Calculated properties

r²SCAN+rVV10 shifted to the HSE06 gap predicts that C12H44Cl12In2N6O4 (space group P-1) has a zero-frequency electronic refractive index of 1.65, a high-frequency dielectric constant ε_∞ of 2.71, a real part of the complex refractive index at 589 nm of 1.67, a long-wavelength birefringence of 0.014, a Δn(589 nm) of 0.014 and an Abbe number (ν_d) of 49.

DFT (r2SCAN) predicts that Al1 Mn2 Nb1 (space group Fm3̄m) has a magnetic moment per atom of 1.30 Bohr magnetons per atom.

DFT (r2SCAN) predicts that Ca5 Ga2 Pd1 (space group I4/mcm) has a minimum Ga–Ga interatomic distance of 2.51 Å, a d_NN(Ca–Ga) of 3.14 Å and a d_NN(Ca–Pd) of 3.27 Å.

DFT (r2SCAN) predicts that Bi1 Ga4 Pd15 (space group P4/mmm) has a 4d-projected electron count per Pd site in the occupied bands of 9.3, a band center ε_4d − E_F of occupied Pd states of -2.69 eV, a 4s-projected electron count per Ga site in the occupied bands of 1.2, a band center ε_4s − E_F of occupied Ga states of -6.44 eV, a 4p-projected electron count per Ga site in the occupied bands of 1.9 and a band center ε_4p − E_F of occupied Ga states of -3.82 eV.